pristine p(2×2)-reconstructed Si(100) with buckled dimers, Zr atom (in Cl2Zr; bonded to 2 Cl, and to 3 Si of the surface) of reacted ZrCl4 (split into Cl2Zr (on Si) and 2 × Cl (on Si)), adsorbed at an areal density of 0.85/nm²
functional: PBEsol ΔSCF on r2SCAN+rVV10 geometries
remark: its lab check passed, but had no case like this; its calibration, in a metal, may not carry over; other products may be lower; less sure, as electrons probably drifted into a level that the hole pulls down; less sure for a transition metal in a compound
EB(Zr 3d5/2) (adsorbate-free surface E_vac = 0, calibrated to one experimental line): 185.38 eV

amorphous In-Ga-Zn oxide (In:Ga:Zn = 1:3:6), Zn atom (bonded to 3 O at 1.83 to 1.90 Å), defect-free, quenched sample 3
functional: HSE06 on r2SCAN geometries
remark: such values missed their lab check; a learned potential made the glass
⁶⁷Zn NQCC (C_Q): 57.5 MHz

gas-phase dissociative electron attachment e⁻ + SiH3(CH2Ph) → SiH2(CH2Ph) + H⁻
functional: PBE0-D3(BJ)//ωB97X-D3(BJ)
remark: not checked against measurements
thermodynamic threshold (T = 0 K): 3.12 eV

fluorinated monoclinic HfO2(-111) surface (18.3 F/nm²), C atom (bonded to 3 H and N; one of 4 alike) of intact adsorbed SiMe2(NMe2)2, adsorbed at an areal density of 0.76/nm²
functional: r2SCAN ΔSCF on r2SCAN+rVV10 geometries
remark: its lab check passed, but had no case like this; the surface is metastable, as it has a lower form; a bond of the surface opens
EB(C 1s) (adsorbate-free surface E_vac = 0, calibrated to one experimental line): 292.91 eV

gas-phase reaction AlMe2(NHEt) → AlMe2(NH2) + C2H4
functional: ωB97M-V//PBE0-D3(BJ)
remark: not checked against measurements
reaction enthalpy at 298 K: 61.7 kJ mol⁻¹
Gibbs free energy of reaction at 298 K and 1 bar: 18 kJ mol⁻¹
Gibbs free energy of reaction at 500 K and 1 bar: -13 kJ mol⁻¹
Gibbs free energy of reaction at 700 K and 1 bar: -45 kJ mol⁻¹

the gas-phase ligand exchange SiH3N(CH3)2 + AlCl3 → SiH2ClN(CH3)2 + AlHCl2
functional: CCSD(T)//ωB97X-D3(BJ)
remark: not checked against measurements
enthalpy of reaction at 298 K: 33.9 kJ mol⁻¹

Ti substituting for Si at the Σ11 (113)[1-10] symmetric tilt grain boundary in fluorite CoSi2, substituting on the most compressed Si site, one solute atom per 0.94 nm²
functional: r2SCAN
remark: not checked against measurements; the solute relaxes over 1 Å off that site
segregation energy relative to a substitutional site in bulk CoSi2 (negative = favorable segregation): -0.29 eV

low-density amorphous InGaZnO4 (5.53 g/cm³), In atom (neighbours O at 2.05, 2.08, 2.11, 2.20 and 2.25 Å; nearest metal Zn at 3.01 Å; 4.55 Å from the defect) at an O vacancy (charge +1; the missing O was bonded to 3 In and 1 Ga; nearest metals In at 1.8 Å, Ga at 2.0 Å, In at 2.5 Å, In at 2.6 Å and Zn at 3.2 Å)
functional: r2SCAN
remark: not checked against measurements; a learned potential made the glass; this method's Ga and In couplings were 30 to 70% too small in two measured radicals; the isotropic part lacks core polarization; this form is never the stable one in HSE06
isotropic hyperfine constant A_iso of ¹¹⁵In: 53.2 MHz
A_min(¹¹⁵In) (hyperfine principal value of smallest magnitude): 51.8 MHz
principal hyperfine parameter Aii of ¹¹⁵In (second largest in magnitude): 52.6 MHz
¹¹⁵In hyperfine coupling tensor principal component (largest in magnitude): 55.1 MHz